Computed values

G0W0@ωB97X-D3(BJ)//ωB97X-D3(BJ) gives gaseous W(vtms)(CO)4 (name: tetracarbonyl(vinyltrimethylsilane)tungsten) (remark: not checked against measurements) a binding energy of occupied level 13 counted down from the HOMO, degenerate levels counted once of 14.9 eV, a binding energy of occupied level 14 counted down from the HOMO, degenerate levels counted once of 15.0 eV, a binding energy of occupied level 15 counted down from the HOMO, degenerate levels counted once of 15.1 eV, a binding energy of occupied level 16 counted down from the HOMO, degenerate levels counted once of 15.2 eV, a binding energy of occupied level 17 counted down from the HOMO, degenerate levels counted once of 15.4 eV and a binding energy of occupied level 18 counted down from the HOMO, degenerate levels counted once of 15.6 eV.
G0W0@ωB97X-D3(BJ)//ωB97X-D3(BJ) predicts that gaseous SiMe3(CH2tBu) (name: trimethyl(neopentyl)silane) has a binding energy of occupied level 13 counted down from the HOMO, degenerate levels counted once of 17.8 eV.
G0W0@ωB97X-D3(BJ)//ωB97X-D3(BJ) predicts that gaseous NbCl5(NMe3) (name: pentachloro(trimethylamine)niobium) (remark: not checked against measurements) has a binding energy of occupied level 13 counted down from the HOMO, degenerate levels counted once of 16.8 eV, a binding energy of occupied level 14 counted down from the HOMO, degenerate levels counted once of 17.4 eV, a binding energy of occupied level 15 counted down from the HOMO, degenerate levels counted once of 20.8 eV, a binding energy of occupied level 16 counted down from the HOMO, degenerate levels counted once of 23.7 eV, a binding energy of occupied level 17 counted down from the HOMO, degenerate levels counted once of 24.5 eV and a binding energy of occupied level 18 counted down from the HOMO, degenerate levels counted once of 25.0 eV.
G0W0@ωB97X-D3(BJ)//ωB97X-D3(BJ) predicts that gaseous SiCl3(OMe) (name: trichloro(methoxy)silane) (remark: not checked against measurements) has a binding energy of occupied level 13 counted down from the HOMO, degenerate levels counted once of 23.4 eV, a binding energy of occupied level 14 counted down from the HOMO, degenerate levels counted once of 25.6 eV, a binding energy of occupied level 15 counted down from the HOMO, degenerate levels counted once of 26.5 eV and a binding energy of occupied level 16 counted down from the HOMO, degenerate levels counted once of 32.2 eV.
G0W0@ωB97X-D3(BJ)//ωB97X-D3(BJ) predicts that gaseous SiHMe(OEt) (name: ethoxohydrido(methyl)silicon) (remark: not checked against measurements) has a binding energy of occupied level 13 counted down from the HOMO, degenerate levels counted once of 15.3 eV, a binding energy of occupied level 14 counted down from the HOMO, degenerate levels counted once of 16.3 eV, a binding energy of occupied level 15 counted down from the HOMO, degenerate levels counted once of 17.7 eV, a binding energy of occupied level 16 counted down from the HOMO, degenerate levels counted once of 20.6 eV, a binding energy of occupied level 17 counted down from the HOMO, degenerate levels counted once of 22.6 eV and a binding energy of occupied level 18 counted down from the HOMO, degenerate levels counted once of 24.3 eV.
G0W0@ωB97X-D3(BJ)//ωB97X-D3(BJ) predicts that gaseous Mn(CO)3 (name: tricarbonylmanganese) (remark: not checked against measurements) has a binding energy of occupied level 13 counted down from the HOMO, degenerate levels counted once of 16.3 eV, a binding energy of occupied level 14 counted down from the HOMO, degenerate levels counted once of 18.7 eV, a binding energy of occupied level 15 counted down from the HOMO, degenerate levels counted once of 19.2 eV, a binding energy of occupied level 16 counted down from the HOMO, degenerate levels counted once of 34.6 eV and a binding energy of occupied level 17 counted down from the HOMO, degenerate levels counted once of 35.1 eV.
G0W0@ωB97X-D3(BJ)//ωB97X-D3(BJ) predicts that gaseous Sn(nBu)Cl2 (name: butyldichlorotin) (remark: not checked against measurements) has a binding energy of occupied level 13 counted down from the HOMO, degenerate levels counted once of 14.2 eV, a binding energy of occupied level 14 counted down from the HOMO, degenerate levels counted once of 15.5 eV, a binding energy of occupied level 15 counted down from the HOMO, degenerate levels counted once of 16.0 eV, a binding energy of occupied level 16 counted down from the HOMO, degenerate levels counted once of 16.2 eV, a binding energy of occupied level 17 counted down from the HOMO, degenerate levels counted once of 16.3 eV and a binding energy of occupied level 18 counted down from the HOMO, degenerate levels counted once of 19.2 eV.
G0W0@ωB97X-D3(BJ)//ωB97X-D3(BJ) gives gaseous W(NtBu)(NMe2)2 (name: (tert-butylimido)bis(dimethylamido)tungsten) (remark: not checked against measurements) a binding energy of occupied level 13 counted down from the HOMO, degenerate levels counted once of 15.0 eV, a binding energy of occupied level 14 counted down from the HOMO, degenerate levels counted once of 15.2 eV, a binding energy of occupied level 15 counted down from the HOMO, degenerate levels counted once of 15.6 eV, a binding energy of occupied level 16 counted down from the HOMO, degenerate levels counted once of 15.6 eV, a binding energy of occupied level 17 counted down from the HOMO, degenerate levels counted once of 16.3 eV and a binding energy of occupied level 18 counted down from the HOMO, degenerate levels counted once of 17.5 eV.
G0W0@ωB97X-D3(BJ)//ωB97X-D3(BJ) gives gaseous Ru(CO)4(NCMe) (name: (acetonitrile)tetracarbonylruthenium) (remark: not checked against measurements) a binding energy of occupied level 13 counted down from the HOMO, degenerate levels counted once of 30.1 eV and a binding energy of occupied level 14 counted down from the HOMO, degenerate levels counted once of 34.0 eV.
G0W0@ωB97X-D3(BJ)//ωB97X-D3(BJ) gives gaseous W(CO)2(NH3) (name: amminedicarbonyltungsten) (remark: not checked against measurements) a binding energy of occupied level 13 counted down from the HOMO, degenerate levels counted once of 16.7 eV, a binding energy of occupied level 14 counted down from the HOMO, degenerate levels counted once of 17.6 eV, a binding energy of occupied level 15 counted down from the HOMO, degenerate levels counted once of 19.2 eV, a binding energy of occupied level 16 counted down from the HOMO, degenerate levels counted once of 30.3 eV and a binding energy of occupied level 17 counted down from the HOMO, degenerate levels counted once of 32.2 eV.
G0W0@ωB97X-D3(BJ)//ωB97X-D3(BJ) predicts that gaseous VI3 (name: vanadium triiodide) (remark: not checked against measurements) has a binding energy of occupied level 13 counted down from the HOMO, degenerate levels counted once of 12.1 eV, a binding energy of occupied level 14 counted down from the HOMO, degenerate levels counted once of 12.1 eV, a binding energy of occupied level 15 counted down from the HOMO, degenerate levels counted once of 21.1 eV and a binding energy of occupied level 16 counted down from the HOMO, degenerate levels counted once of 21.4 eV.
G0W0@ωB97X-D3(BJ)//ωB97X-D3(BJ) gives gaseous ScCl2(OEt) (name: dichloro(ethoxo)scandium) (remark: not checked against measurements) a binding energy of occupied level 13 counted down from the HOMO, degenerate levels counted once of 24.4 eV, a binding energy of occupied level 14 counted down from the HOMO, degenerate levels counted once of 30.6 eV and a binding energy of occupied level 15 counted down from the HOMO, degenerate levels counted once of 39.9 eV.
G0W0@ωB97X-D3(BJ)//ωB97X-D3(BJ) gives gaseous ZrCpH (name: (cyclopentadienyl)hydridozirconium) (remark: not checked against measurements) a binding energy of occupied level 13 counted down from the HOMO, degenerate levels counted once of 22.9 eV, a binding energy of occupied level 14 counted down from the HOMO, degenerate levels counted once of 27.2 eV, a binding energy of occupied level 15 counted down from the HOMO, degenerate levels counted once of 35.3 eV and a binding energy of occupied level 16 counted down from the HOMO, degenerate levels counted once of 36.4 eV.
G0W0@ωB97X-D3(BJ)//ωB97X-D3(BJ) gives gaseous NiCl2(NMe3) (name: dichloro(trimethylamine)nickel) (remark: not checked against measurements) a binding energy of occupied level 13 counted down from the HOMO, degenerate levels counted once of 12.2 eV, a binding energy of occupied level 14 counted down from the HOMO, degenerate levels counted once of 12.7 eV, a binding energy of occupied level 15 counted down from the HOMO, degenerate levels counted once of 13.2 eV, a binding energy of occupied level 16 counted down from the HOMO, degenerate levels counted once of 13.2 eV, a binding energy of occupied level 17 counted down from the HOMO, degenerate levels counted once of 13.7 eV and a binding energy of occupied level 18 counted down from the HOMO, degenerate levels counted once of 14.0 eV.
G0W0@ωB97X-D3(BJ)//ωB97X-D3(BJ) gives gaseous CoCl2 (name: cobalt dichloride) (remark: not checked against measurements) a binding energy of occupied level 13 counted down from the HOMO, degenerate levels counted once of 24.9 eV and a binding energy of occupied level 14 counted down from the HOMO, degenerate levels counted once of 25.2 eV.
G0W0@ωB97X-D3(BJ)//ωB97X-D3(BJ) predicts that gaseous RhCp(C4H6) (name: (butadiene)(cyclopentadienyl)rhodium) (remark: not checked against measurements) has a binding energy of occupied level 13 counted down from the HOMO, degenerate levels counted once of 16.6 eV, a binding energy of occupied level 14 counted down from the HOMO, degenerate levels counted once of 17.5 eV, a binding energy of occupied level 15 counted down from the HOMO, degenerate levels counted once of 17.6 eV, a binding energy of occupied level 16 counted down from the HOMO, degenerate levels counted once of 18.0 eV, a binding energy of occupied level 17 counted down from the HOMO, degenerate levels counted once of 20.4 eV and a binding energy of occupied level 18 counted down from the HOMO, degenerate levels counted once of 22.5 eV.
G0W0@ωB97X-D3(BJ)//ωB97X-D3(BJ) predicts that gaseous Ag(MeCp) (name: (methylcyclopentadienyl)silver) (remark: not checked against measurements) has a binding energy of occupied level 13 counted down from the HOMO, degenerate levels counted once of 15.8 eV, a binding energy of occupied level 14 counted down from the HOMO, degenerate levels counted once of 16.6 eV, a binding energy of occupied level 15 counted down from the HOMO, degenerate levels counted once of 17.2 eV, a binding energy of occupied level 16 counted down from the HOMO, degenerate levels counted once of 20.4 eV, a binding energy of occupied level 17 counted down from the HOMO, degenerate levels counted once of 21.3 eV and a binding energy of occupied level 18 counted down from the HOMO, degenerate levels counted once of 22.9 eV.
G0W0@ωB97X-D3(BJ)//ωB97X-D3(BJ) predicts that gaseous CoCp(C2Me2)(CO) (name: (2-butyne)(carbonyl)(cyclopentadienyl)cobalt) (remark: not checked against measurements) has a binding energy of occupied level 13 counted down from the HOMO, degenerate levels counted once of 14.6 eV, a binding energy of occupied level 14 counted down from the HOMO, degenerate levels counted once of 15.1 eV, a binding energy of occupied level 15 counted down from the HOMO, degenerate levels counted once of 15.2 eV, a binding energy of occupied level 16 counted down from the HOMO, degenerate levels counted once of 16.0 eV, a binding energy of occupied level 17 counted down from the HOMO, degenerate levels counted once of 17.5 eV and a binding energy of occupied level 18 counted down from the HOMO, degenerate levels counted once of 18.0 eV.
G0W0@ωB97X-D3(BJ)//ωB97X-D3(BJ) predicts that gaseous CuF(vtms) (name: fluoro(vinyltrimethylsilane)copper) (remark: not checked against measurements) has a binding energy of occupied level 13 counted down from the HOMO, degenerate levels counted once of 14.0 eV, a binding energy of occupied level 14 counted down from the HOMO, degenerate levels counted once of 14.3 eV, a binding energy of occupied level 15 counted down from the HOMO, degenerate levels counted once of 14.8 eV, a binding energy of occupied level 16 counted down from the HOMO, degenerate levels counted once of 15.3 eV, a binding energy of occupied level 17 counted down from the HOMO, degenerate levels counted once of 16.1 eV and a binding energy of occupied level 18 counted down from the HOMO, degenerate levels counted once of 17.1 eV.
G0W0@ωB97X-D3(BJ)//ωB97X-D3(BJ) predicts that gaseous TiCl3(hmds) (name: (bis(trimethylsilyl)amido)trichlorotitanium) (remark: not checked against measurements) has a binding energy of occupied level 13 counted down from the HOMO, degenerate levels counted once of 13.7 eV, a binding energy of occupied level 14 counted down from the HOMO, degenerate levels counted once of 14.0 eV, a binding energy of occupied level 15 counted down from the HOMO, degenerate levels counted once of 14.2 eV, a binding energy of occupied level 16 counted down from the HOMO, degenerate levels counted once of 14.6 eV, a binding energy of occupied level 17 counted down from the HOMO, degenerate levels counted once of 15.0 eV and a binding energy of occupied level 18 counted down from the HOMO, degenerate levels counted once of 15.5 eV.
G0W0@ωB97X-D3(BJ)//ωB97X-D3(BJ) predicts that gaseous ZrCl3(Me-amd) (name: trichloro(N,N'-dimethylacetamidinato)zirconium) (remark: not checked against measurements) has a binding energy of occupied level 13 counted down from the HOMO, degenerate levels counted once of 15.1 eV, a binding energy of occupied level 14 counted down from the HOMO, degenerate levels counted once of 15.5 eV, a binding energy of occupied level 15 counted down from the HOMO, degenerate levels counted once of 16.5 eV, a binding energy of occupied level 16 counted down from the HOMO, degenerate levels counted once of 17.1 eV, a binding energy of occupied level 17 counted down from the HOMO, degenerate levels counted once of 18.1 eV and a binding energy of occupied level 18 counted down from the HOMO, degenerate levels counted once of 21.9 eV.
G0W0@ωB97X-D3(BJ)//ωB97X-D3(BJ) predicts that gaseous Mo(CO)(NO) (name: carbonyl(nitrosyl)molybdenum) (remark: not checked against measurements; a ground state's spin is unsure) has a binding energy of occupied level 13 counted down from the HOMO, degenerate levels counted once of 20.9 eV, a binding energy of occupied level 14 counted down from the HOMO, degenerate levels counted once of 33.4 eV and a binding energy of occupied level 15 counted down from the HOMO, degenerate levels counted once of 34.6 eV.
G0W0@ωB97X-D3(BJ)//ωB97X-D3(BJ) predicts that gaseous WCp(CO)2 (name: dicarbonyl(cyclopentadienyl)tungsten) (remark: not checked against measurements; a ground state's spin is unsure) has a binding energy of occupied level 13 counted down from the HOMO, degenerate levels counted once of 14.9 eV, a binding energy of occupied level 14 counted down from the HOMO, degenerate levels counted once of 15.0 eV, a binding energy of occupied level 15 counted down from the HOMO, degenerate levels counted once of 15.0 eV, a binding energy of occupied level 16 counted down from the HOMO, degenerate levels counted once of 15.3 eV, a binding energy of occupied level 17 counted down from the HOMO, degenerate levels counted once of 15.6 eV and a binding energy of occupied level 18 counted down from the HOMO, degenerate levels counted once of 18.0 eV.
G0W0@ωB97X-D3(BJ)//ωB97X-D3(BJ) gives gaseous Ru(CO)4(SMe2) (name: tetracarbonyl(dimethyl sulfide)ruthenium) (remark: not checked against measurements) a binding energy of occupied level 13 counted down from the HOMO, degenerate levels counted once of 16.3 eV, a binding energy of occupied level 14 counted down from the HOMO, degenerate levels counted once of 18.4 eV, a binding energy of occupied level 15 counted down from the HOMO, degenerate levels counted once of 18.8 eV, a binding energy of occupied level 16 counted down from the HOMO, degenerate levels counted once of 20.7 eV, a binding energy of occupied level 17 counted down from the HOMO, degenerate levels counted once of 23.7 eV and a binding energy of occupied level 18 counted down from the HOMO, degenerate levels counted once of 26.1 eV.